Computed values

[PBEsol] ordered In0.75Ga0.25As0.5Sb0.5 (Fmm2, orthorhombic), biaxial ε∥ = -1.5%, (001) plane: largest In–ligand distance in the first coordination shell = 2.771 Å, lattice strain perpendicular to the (001) planes = 1.583 %
[r²SCAN] PbInZn4Si2As8 (Amm2, orthorhombic), uniaxial [010] strain of +2%: largest In–ligand distance in the first coordination shell = 2.656 Å, average transverse strain = -0.609 %
[r²SCAN] ordered Sc4Al0.5In0.5BiN2 (Imm2, orthorhombic), biaxial ε∥ = +3%, (001) plane: largest In–ligand distance in the first coordination shell = 3.421 Å, lattice strain perpendicular to the (001) planes = -1.720 %
[r²SCAN] InPt6Pd2 (Imm2, orthorhombic), biaxial ε∥ = +0.75%, (100) plane: largest In–ligand distance in the first coordination shell = 2.860 Å, lattice strain perpendicular to the (100) planes = -1.095 %
[r²SCAN] InTi5 (Cmmm, orthorhombic), uniaxial [010] strain of -0.75%: largest In–ligand distance in the first coordination shell = 2.979 Å
[r²SCAN] In2Ni4Au3 (C2/m, monoclinic), biaxial ε∥ = +2%, (001) plane: largest In–ligand distance in the first coordination shell = 2.913 Å, lattice strain perpendicular to the (001) planes = -2.024 %
[r²SCAN] In2Ir (Fddd, orthorhombic), biaxial ε∥ = +3%, (001) plane: largest In–ligand distance in the first coordination shell = 3.195 Å, lattice strain perpendicular to the (001) planes = -2.350 %
[r²SCAN] AgAu5In4Sb4 (P-1), at 6 GPa (remark: doubtful): largest In–ligand distance in the first coordination shell = 2.905 Å
[r²SCAN] InIrSr2O6 (C2/m, monoclinic), biaxial ε∥ = +1.5%, (001) plane: largest In–ligand distance in the first coordination shell = 2.150 Å, lattice strain perpendicular to the (001) planes = -1.634 %
[HSE06] ordered In0.6Al0.2Ga0.2P0.2As0.8 (C2, monoclinic), biaxial ε∥ = -1.5%, (100) plane: largest In–ligand distance in the first coordination shell = 2.602 Å, lattice strain perpendicular to the (100) planes = 1.457 %
[r²SCAN] In4NAs3 (Pmm2): largest In–ligand distance in the first coordination shell = 2.608 Å
[HSE06] ordered In0.6Al0.4Sb0.6As0.4 (Cm, monoclinic), biaxial ε∥ = -2%, (001) plane: largest In–ligand distance in the first coordination shell = 2.808 Å, lattice strain perpendicular to the (001) planes = 1.650 %